Simulation summary

F6 Hf1 Zn1 (space group P-31c, No. 163); DFT (LDA); effective mass of electrons 0.54 mₑ
C16H12N8Se2 (space group P-1, No. 2), at 3 GPa; mBJ; effective mass of electrons 4.71 mₑ
alpha-AgSbS2 (space group C2/c, No. 15), +2.4% biaxial strain in the (100) plane; DFT-r2SCAN; effective mass of electrons 0.67 mₑ
O6 Pb2 Zr1 (space group P-3m1, No. 164); DFT-PBEsol (remark: doubtful: the gap is so narrow that the bands may be inverted); effective mass of electrons 0.18 mₑ
C4H8N2O2Se (space group P-1, No. 2), -3% uniaxial strain along [010]; rVV10 (remark: doubtful); effective mass of electrons 3.40 mₑ
Hg1 Mg1 Te3 Zn1 (space group Imm2, No. 44), +3.6% shear strain between [010] and [001]; DFT-HSE06; effective mass of electrons 0.11 mₑ
Al1 Rb1 S2 (space group C2/c, No. 15); r²SCAN+D3(BJ); effective mass of electrons 0.34 mₑ
Cd3 Hg2 S4 Se1 (space group I-4m2, No. 119); DFT (LDA) (remark: doubtful: the gap is so narrow that the bands may be inverted); effective mass of electrons 0.04 mₑ
Br5 Pb4 Sb1 (space group C2/m, No. 12), on the lattice of Ba4SbBr5; DFT-PBEsol; effective mass of electrons 0.37 mₑ
C5H4N2O2 (space group P21/m), at 3 GPa; HSE06+D3(BJ); effective mass of electrons 2.45 mₑ
Bi2 Hf2 Ni1 Ru1 (space group I-42d, No. 122); DFT-PBEsol; effective mass of electrons 0.58 mₑ
As1 Ca2 La1 O6 (space group P2_1/c, No. 14); DFT-r2SCAN; effective mass of electrons 0.74 mₑ
ordered Hf0.25Zr0.75O2 (space group C2/m, No. 12); revTPSS (remark: doubtful); effective mass of electrons 0.79 mₑ
Ag1 Al1 Br3 F1 (space group P1, No. 1); MS2; effective mass of electrons 0.43 mₑ
C15H15N3O2 (space group P-1, No. 2), at 1 GPa; PBEsol+D3(BJ); effective mass of electrons 3.08 mₑ
C20H17N3O3 (space group P1, No. 1); rVV10 (remark: doubtful); effective mass of electrons 4.44 mₑ
Ba1 Ge3 Te4 (space group Pm, No. 6), +0.75% biaxial strain in the (100) plane; DFT-r2SCAN; effective mass of electrons 0.33 mₑ
Al4 C1 O4 (space group Cmc2_1, No. 36), +1.5% uniaxial strain along [001]; DFT-r2SCAN; effective mass of electrons 0.39 mₑ
C6H6N2O2 (space group Pna2_1, No. 33), at 4 GPa; r²SCAN+D3(BJ)-ATM (remark: doubtful: the cell isn't fully relaxed); effective mass of electrons 2.13 mₑ
VS2H (space group R3m); r²SCAN+D3(BJ); effective mass of electrons 0.96 mₑ
anosovite-type Ta3N5; DFT-r2SCAN; effective mass of electrons 0.45 mₑ
Sc3InGa2Al4Sb10 (space group C2); DFT-PBEsol; effective mass of electrons 0.31 mₑ
CH6BF4N3 (space group R3m), at 4 GPa; rVV10; effective mass of electrons 2.17 mₑ
Al6 As7 B1 (space group R3m, No. 160), on the lattice of Al6BP7; DFT-r2SCAN; effective mass of electrons 0.17 mₑ